dissociation of adsorbed C₂H₅ into adsorbed C₂H₄ and H on Mo(110) by r2SCAN+rVV10//rev-vdW-DF2 (remark: not checked against measurements) → reaction energy for separately adsorbed reactants and products -0.61 eV
bare Ru(0001), reaction [C5H14NSi]* + CoCp(CO)2 → C5H5* + [C5H14NSi]Co(CO)2* (CoCp(CO)2 = dicarbonyl(cyclopentadienyl)cobalt) at a full inhibitor layer of (dimethylamino)trimethylsilane (bound by SiMe3(NMe2) → SiC5H14N* + ½ H2; 1.9 per nm²), 1.57 nm² cell by optB88-vdW//r2SCAN+rVV10 (remark: not checked against measurements) → final-state energy with products adsorbed, relative to reactants at infinite separation 0.45 eV
hydroxylated m-ZrO₂(1̄11) surface (4.5 bridging OH/nm²), reaction Zr(NMe2)4 → Zr(NMe2)3* + NMe2* (with further changes of bonds; Zr(NMe2)4 = tetrakis(dimethylamido)zirconium), 1.33 nm² cell by r2SCAN+rVV10 (remark: not checked against measurements; other bonds change too) → final-state energy with products adsorbed, relative to reactants at infinite separation -4.16 eV
Si(100)-(2×1) surface with every surface dimer terminated by one H per atom, etch step (*Si)2(*SiH)SiF + H2O2(g) → (*Si)2SiF(OH) + *SiH(OH) (H2O2 breaking the Si-Si dimer bond), 1.18 nm² cell by HSE06-D3(BJ)//r2SCAN+rVV10 with a CCSD(T) cluster correction (remark: not checked against measurements; other bonds change too) → E(product) − E(separated reactants) -5.38 eV
the reaction CNH* → CN* + H* on Al-terminated Al3Ta(110) by optB88-vdW//rev-vdW-DF2 (remark: not checked against measurements) → reaction energy for separately adsorbed reactants and products -0.03 eV
Br atom transfer from adsorbed SiHBr₂ to the Si-terminated C54-TiSi₂(111) surface, leaving SiHBr* by optB88-vdW//rev-vdW-DF2 (remark: not checked against measurements) → reaction energy for separately adsorbed reactants and products -0.11 eV
fluorinated α-Al2O3(0001), with 5.1 terminal F and 5.1 bridging F per nm², etch step *AlF2 + HF(g) → *AlF2-F + H (on 1 O) (HF splitting its H-F bond), 1.37 nm² cell by RPBE//r2SCAN+rVV10 (remark: not checked against measurements; other bonds change too; the product isn't quite the equation's) → E(product) − E(separated reactants) 0.07 eV
clean copper (111) surface, reaction MeSH → SMe* + H* (by S-H scission; MeSH = methanethiol), 0.88 nm² cell by optB88-vdW//r2SCAN+rVV10 (remark: not checked against measurements) → final-state energy with products adsorbed, relative to reactants at infinite separation -1.13 eV
β-Si₃N₄(0001) surface terminated with 6.0 OH nm⁻² and 6.0 NH nm⁻², reaction O-H* + RuO4 → O-RuO3(OH)*, 1.50 nm² cell by HSE06-D3(BJ)//r2SCAN+rVV10 (remark: not checked against measurements; its electronic state is in doubt; the slab has a lower form) → reaction energy with the products still adsorbed and the surface annealed, referenced to the separated reactants 0.69 eV
clean TiN(100) surface, reaction SiMe2(NMe2)2 → C6H17N2Si* + H* (by C-H scission, with the H going to the surface's N; SiMe2(NMe2)2 = bis(dimethylamino)dimethylsilane), 1.16 nm² cell by RPBE//r2SCAN+rVV10 (remark: not checked against measurements) → final-state energy with products adsorbed, relative to reactants at infinite separation 1.86 eV
the reaction HCl* + O* → OH* + Cl* on Rh(111) by RPBE//rev-vdW-DF2 (remark: not checked against measurements) → reaction energy for separately adsorbed reactants and products -0.99 eV
low-cristobalite SiO₂(101) with 4.9 F per nm², etch step (*O)SiF3 + *Si-F → *O-*Si + SiF4(g) (SiF4 leaving, with a neighbour's F; once the site has reacted with 2 HF), 1.63 nm² cell by HSE06-D3(BJ)//r2SCAN+rVV10 (remark: not checked against measurements) → E_rxn to the adsorbed product state 2.61 eV
decomposition of adsorbed CHCC to adsorbed CH and adsorbed C2 on Co/Si-terminated CoSi₂(110) by rev-vdW-DF2 (remark: not checked against measurements) → reaction energy for separately adsorbed reactants and products 0.50 eV
decomposition of adsorbed Al(C₂H₅)₃I to adsorbed Al(C₂H₅)₂I and adsorbed C₂H₅ on Al/Sc-terminated Al₃Sc(111) by RPBE//rev-vdW-DF2 (remark: this method puts whole depositions too far uphill; an adsorbate has partly split) → reaction energy for separately adsorbed reactants and products -0.38 eV
elementary step AlH(CH₃)₂I* + TiI₃* → Ti(CH₃)I₃* + AlH(CH₃)I* on Al-terminated Al₃Ti(110) by RPBE//rev-vdW-DF2 (remark: this method puts whole depositions too far uphill; a bond is so stretched that an adsorbate may be little more than its pieces) → reaction energy for separately adsorbed reactants and products -0.14 eV
the reaction CH2OH* → CHOH* + H* on Ni/Si-terminated NiSi(111) by RPBE//rev-vdW-DF2 (remark: not checked against measurements) → reaction energy for separately adsorbed reactants and products 0.20 eV